Computed values

RPBE on r²SCAN+rVV10 geometries run on one Cu atom on free-standing single-layer h-BN with a tetravacancy (one N and its three neighbours) having 6 H-terminated rim atoms, one H each (remark: the same calculation in r2SCAN+rVV10 missed its lab check) finished: adsorption energy at the most stable site, relative to the isolated atom (positive = bound) = -0.06 eV, ETS (through-sheet penetration, free atom = 0) = 0.80 eV, most favourable site energy, adatom on the perfect sheet taken as zero = -0.06 eV, energy change from an adatom on the pristine sheet to the transition state for crossing the sheet = 0.69 eV
HSE06+rVV10 on r²SCAN+rVV10 geometries run on one Sb atom on free-standing monolayer 1H-WSe2 with a vacancy of one W and three of its Se neighbours (cut from the upper face) (remark: the same calculation in r2SCAN+rVV10 missed its lab check) finished: adsorption energy at the most stable site, relative to the isolated atom (positive = bound) = 3.18 eV, ETS (through-sheet penetration, free atom = 0) = -1.91 eV, most favourable site energy, adatom on the perfect sheet taken as zero = -2.87 eV, energy change from an adatom on the pristine sheet to the transition state for crossing the sheet = -1.61 eV
HSE06+rVV10 on r²SCAN+rVV10 geometries run on one Re atom on free-standing monolayer 1T-HfS2 with two S vacancies, one in each face and as close as they can be (remark: the same calculation in r2SCAN+rVV10 missed its lab check; a second code binds it more weakly) finished: adsorption energy at the most stable site, relative to the isolated atom (positive = bound) = 5.44 eV, ETS (through-sheet penetration, free atom = 0) = -3.90 eV
rev-vdW-DF2 on r²SCAN+rVV10 geometries run on single Co atom on unsupported monolayer hexagonal BN with a six-atom ring hole passivated by 6 H, one per rim atom (remark: the same calculation in r2SCAN+rVV10 missed its lab check) finished: adsorption energy at the most stable site, relative to the isolated atom (positive = bound) = 0.73 eV, ETS (through-sheet penetration, free atom = 0) = -0.83 eV, most favourable site energy, adatom on the perfect sheet taken as zero = -0.17 eV, energy change from an adatom on the pristine sheet to the transition state for crossing the sheet = -0.27 eV
RPBE on rescaled r²SCAN geometries run on cubic Cu (copper) (Fm-3m, #225), interstitial B paired with interstitial O, pair at 2.81 Å in a cell of 108 lattice sites, bridged by 2 host atoms, 6 Cu in the first shell of B, 6 in that of O (remark: not checked against measurements; the lone B has another site of nearly the same energy) finished: binding energy (positive for attraction) = -0.104 eV
RPBE on r²SCAN+rVV10 geometries run on one Sr atom on a substrate-free 1H-MoS2 single layer with an isolated S vacancy in the upper atomic plane of S (remark: the same calculation in r2SCAN+rVV10 missed its lab check) finished: adsorption energy at the most stable site, relative to the isolated atom (positive = bound) = 3.12 eV, most favourable site energy, adatom on the perfect sheet taken as zero = -2.57 eV
r²SCAN+rVV10 run on one S atom on free-standing graphene with a six-atom hole (one ring) whose 6 rim atoms are replaced by N (remark: barely checked against measurements) finished: adsorption energy at the most favorable site (isolated-atom reference, positive if exothermic) = 1.78 eV
r²SCAN+rVV10 run on one Al atom on free-standing pristine monolayer h-BN (remark: this method missed its lab check) finished: adsorption energy at the most stable site, relative to the isolated atom (positive = bound) = 0.30 eV, ETS (through-sheet penetration, free atom = 0) = 5.40 eV, energy at the most stable site relative to bulk Al = 3.44 eV, energy at the through-sheet saddle point with respect to bulk aluminum = 9.13 eV
rev-vdW-DF2 on r²SCAN+rVV10 geometries run on single K atom on unsupported monolayer hexagonal BN with a six-atom ring hole passivated by 6 H, one per rim atom (remark: the same calculation in r2SCAN+rVV10 missed its lab check) finished: adsorption energy at the most stable site, relative to the isolated atom (positive = bound) = 0.24 eV, ETS (through-sheet penetration, free atom = 0) = 1.46 eV, most favourable site energy, adatom on the perfect sheet taken as zero = -0.02 eV, energy change from an adatom on the pristine sheet to the transition state for crossing the sheet = 1.68 eV
RPBE on r²SCAN+rVV10 geometries run on one Au atom on free-standing monolayer 1T-TiS2 with one S vacancy in the upper face (remark: the same calculation in r2SCAN+rVV10 missed its lab check) finished: adsorption energy at the most stable site, relative to the isolated atom (positive = bound) = 2.17 eV, ETS (through-sheet penetration, free atom = 0) = 0.57 eV, most favourable site energy, adatom on the perfect sheet taken as zero = -1.30 eV, energy change from an adatom on the pristine sheet to the transition state for crossing the sheet = 1.44 eV
RPBE on r²SCAN+rVV10 geometries run on Sb adatom on free-standing 1H-MoSe2 monolayer with a Mo monovacancy (remark: the same calculation in r2SCAN+rVV10 missed its lab check) finished: adsorption energy at the most stable site, relative to the isolated atom (positive = bound) = 3.09 eV, most favourable site energy, adatom on the perfect sheet taken as zero = -3.16 eV
HSE06+rVV10 on r²SCAN+rVV10 geometries run on Pt adatom on a free-standing 1H-MoSe2 monolayer with two neighbouring V_Se2 column vacancies, top and bottom Se missing in each (remark: the same calculation in r2SCAN+rVV10 missed its lab check) finished: adsorption energy at the most stable site, relative to the isolated atom (positive = bound) = 5.45 eV, ETS (through-sheet penetration, free atom = 0) = -5.18 eV, most favourable site energy, adatom on the perfect sheet taken as zero = -2.62 eV, energy change from an adatom on the pristine sheet to the transition state for crossing the sheet = -2.35 eV
r²SCAN+rVV10 run on one Ir atom on a free-standing 1H-MoSe2 sheet with an O impurity on one Se site of the upper surface (remark: this method missed its lab check) finished: adsorption energy at the most stable site, relative to the isolated atom (positive = bound) = 3.49 eV, ETS (through-sheet penetration, free atom = 0) = -1.89 eV, energy at the most stable site relative to bulk Ir = 4.10 eV, energy at the through-sheet saddle point with respect to bulk iridium = 5.69 eV, most favourable site energy, adatom on the perfect sheet taken as zero = -0.59 eV, energy change from an adatom on the pristine sheet to the transition state for crossing the sheet = 1.01 eV
r²SCAN+rVV10 run on one Br atom on free-standing monolayer h-BN with a four-atom hole (one N and its three neighbours) whose 6 rim atoms are replaced by O (remark: barely checked against measurements; a site away from the opening is lower) finished: adsorption energy at the most favorable site (isolated-atom reference, positive if exothermic) = 0.32 eV, energy relative to ½ Br2 (at its deepest site) = 0.84 eV, energy relative to an adatom on the pristine sheet (at its deepest site) = 0.20 eV
rev-vdW-DF2 on r²SCAN+rVV10 geometries run on one Zn atom on a free-standing 1H-MoS2 sheet with an O impurity on one S site of the upper surface (remark: the same calculation in r2SCAN+rVV10 missed its lab check) finished: adsorption energy at the most stable site, relative to the isolated atom (positive = bound) = 0.27 eV, ETS (through-sheet penetration, free atom = 0) = 5.34 eV, most favourable site energy, adatom on the perfect sheet taken as zero = -0.12 eV, energy change from an adatom on the pristine sheet to the transition state for crossing the sheet = 5.49 eV
r²SCAN+rVV10 on rev-vdW-DF2 geometries run on one Li atom on a substrate-free 1H-TaS2 single layer with an isolated S vacancy in the upper atomic plane of S (remark: this method missed its lab check; noisy, as this method makes the sheet falsely magnetic) finished: adsorption energy at the most stable site, relative to the isolated atom (positive = bound) = 3.42 eV, ETS (through-sheet penetration, free atom = 0) = 0.44 eV, most favourable site energy, adatom on the perfect sheet taken as zero = 0.10 eV, energy change from an adatom on the pristine sheet to the transition state for crossing the sheet = 3.96 eV
HSE06+rVV10 on r²SCAN+rVV10 geometries run on individual Ni atom on a free-standing 1H-MoSe2 membrane with a defect cut from its upper face by removing one Mo and three Se atoms bonded to it (remark: the same calculation in r2SCAN+rVV10 missed its lab check) finished: adsorption energy at the most stable site, relative to the isolated atom (positive = bound) = 4.22 eV, most favourable site energy, adatom on the perfect sheet taken as zero = -2.25 eV
rev-vdW-DF2 on r²SCAN+rVV10 geometries run on one Na atom on a free-standing 1H-WSe2 sheet with an O impurity on one Se site of the upper surface (remark: the same calculation in r2SCAN+rVV10 missed its lab check) finished: adsorption energy at the most stable site, relative to the isolated atom (positive = bound) = 0.96 eV, ETS (through-sheet penetration, free atom = 0) = 4.72 eV, most favourable site energy, adatom on the perfect sheet taken as zero = -0.44 eV, energy change from an adatom on the pristine sheet to the transition state for crossing the sheet = 5.24 eV
r²SCAN+rVV10 run on one P atom on free-standing monolayer h-BN with a single N vacancy, the relaxed defect's two sides differ, and one is called the upper (remark: barely checked against measurements) finished: adsorption energy at the most favorable site (isolated-atom reference, positive if exothermic) = 7.32 eV, energy relative to an adatom on the pristine sheet (at its deepest site) = -7.18 eV
RPBE on r²SCAN+rVV10 geometries run on single Sr atom on freestanding graphene with a four-atom vacancy (one C atom and its three neighbours missing) (remark: the same calculation in r2SCAN+rVV10 missed its lab check) finished: adsorption energy at the most stable site, relative to the isolated atom (positive = bound) = 3.07 eV, ETS (through-sheet penetration, free atom = 0) = -0.54 eV, most favourable site energy, adatom on the perfect sheet taken as zero = -2.71 eV, energy change from an adatom on the pristine sheet to the transition state for crossing the sheet = -0.18 eV
RPBE on rescaled r²SCAN geometries run on cubic Al (aluminium) (Fm-3m, #225), Ti_Al-B_i pair, cell with 108 lattice sites, defect–defect distance 4.46 Å, 1 bridging host atom, B 6-fold coordinated to Al (remark: not checked against measurements; takes r2SCAN's k-mesh correction, which is too large for this functional; the interaction reaches far, so further shells and periodic images may matter; may not be converged with the k-mesh) finished: binding energy (positive for attraction) = 0.053 eV
HSE06+rVV10 on r²SCAN+rVV10 geometries run on lone V atom on a substrate-free pristine InSe single layer (remark: the same calculation in r2SCAN+rVV10 missed its lab check) finished: adsorption energy at the most stable site, relative to the isolated atom (positive = bound) = 2.60 eV
rev-vdW-DF2 on r²SCAN+rVV10 geometries run on one Cu atom on free-standing monolayer 1H-WSe2 with two Se vacancies, one in each face and as close as they can be (remark: the same calculation in r2SCAN+rVV10 missed its lab check) finished: adsorption energy at the most stable site, relative to the isolated atom (positive = bound) = 2.51 eV, ETS (through-sheet penetration, free atom = 0) = -0.06 eV, most favourable site energy, adatom on the perfect sheet taken as zero = -1.52 eV, energy change from an adatom on the pristine sheet to the transition state for crossing the sheet = 0.93 eV
RPBE on r²SCAN+rVV10 geometries run on isolated Li atom on defective free-standing ML 1T-PtSe2 (one V_Se, upper Se sublayer) (remark: the same calculation in r2SCAN+rVV10 missed its lab check) finished: adsorption energy at the most stable site, relative to the isolated atom (positive = bound) = 2.37 eV, ETS (through-sheet penetration, free atom = 0) = -1.19 eV, most favourable site energy, adatom on the perfect sheet taken as zero = -0.66 eV, energy change from an adatom on the pristine sheet to the transition state for crossing the sheet = 0.52 eV
rev-vdW-DF2 on r²SCAN+rVV10 geometries run on lone gold atom on a free-standing one-layer 1H-MoSe2 membrane with one vacant Se column (two Se atoms missing) (remark: the same calculation in r2SCAN+rVV10 missed its lab check) finished: adsorption energy at the most stable site, relative to the isolated atom (positive = bound) = 2.74 eV, ETS (through-sheet penetration, free atom = 0) = -0.44 eV, most favourable site energy, adatom on the perfect sheet taken as zero = -1.80 eV, energy change from an adatom on the pristine sheet to the transition state for crossing the sheet = 0.50 eV
RPBE on r²SCAN+rVV10 geometries run on Ir adatom on free-standing 1T-phase PtSe2 monolayer with a single Pt monovacancy (remark: the same calculation in r2SCAN+rVV10 missed its lab check; a much deeper state that heals the lattice may be missing; a lower state that displaces an atom of the sheet isn't counted) finished: adsorption energy at the most stable site, relative to the isolated atom (positive = bound) = 6.41 eV, most favourable site energy, adatom on the perfect sheet taken as zero = -3.26 eV
HSE06+rVV10 on r²SCAN+rVV10 geometries run on Mo on free-standing pristine 1L h-BN under +4% biaxial strain (tensile) (remark: the same calculation in r2SCAN+rVV10 missed its lab check) finished: adsorption energy at the most stable site, relative to the isolated atom (positive = bound) = 0.25 eV, ETS (through-sheet penetration, free atom = 0) = 4.52 eV
r2SCAN run on CuAl2 (I4/mcm), C-H pair (interstitial C and interstitial H), θ phase structure, 96-site supercell, 3.86 Å apart, sharing 1 host neighbour, C beside 5 Al, H beside 2 Al (remark: not checked against measurements) finished: binding energy (positive for attraction) = 0.126 eV
r²SCAN+rVV10 run on isolated Ti atom on defective free-standing ML 1T-PtS2 (one V_S, upper S sublayer) (remark: this method missed its lab check; a lower state that displaces an atom of the sheet isn't counted) finished: adsorption energy at the most stable site, relative to the isolated atom (positive = bound) = 5.93 eV, energy at the most stable site relative to bulk Ti = -1.05 eV
rev-vdW-DF2 on r²SCAN+rVV10 geometries run on single Li atom on freestanding monolayer h-BN with a tetravacancy (one N and its three nearest neighbours missing) (remark: the same calculation in r2SCAN+rVV10 missed its lab check) finished: adsorption energy at the most stable site, relative to the isolated atom (positive = bound) = 3.92 eV, most favourable site energy, adatom on the perfect sheet taken as zero = -3.74 eV
HSE06+rVV10 on r²SCAN+rVV10 geometries run on single Mo atom on freestanding pristine monolayer PtS2 in the 1T phase (remark: the same calculation in r2SCAN+rVV10 missed its lab check) finished: adsorption energy at the most stable site, relative to the isolated atom (positive = bound) = 3.81 eV, ETS (through-sheet penetration, free atom = 0) = -1.48 eV
HSE06+rVV10 on r²SCAN+rVV10 geometries run on single Na atom on suspended h-BN monolayer with a tetravacancy centred on one N whose 6 edge atoms are substituted by O (remark: the same calculation in r2SCAN+rVV10 missed its lab check) finished: adsorption energy at the most stable site, relative to the isolated atom (positive = bound) = 0.81 eV, most favourable site energy, adatom on the perfect sheet taken as zero = -0.68 eV